* AlN, complex of a N monovacancy and a Si-on-Al substitution, charge -1, spin 1/2, about Cs symmetry, nucleus: N with 4 Al at 1.88 to 2.00 Å, 2.0 Å from the atom with the most spin, mean of 2 alike: hybrid DFT (HSE06) isotropic ¹⁴N hfcc 18.1 MHz, axial part b of the ¹⁴N hyperfine interaction (A∥ = a_iso + 2b) 1.37 MHz, ¹⁴N nuclear quadrupole coupling constant 0.51 MHz, asymmetry of the EFG tensor 0.85, ∫(ρ↑ − ρ↓) dV over the atom's Voronoi cell 0.035 electrons, local s-channel spin population (PAW-sphere projection) 0.006 electrons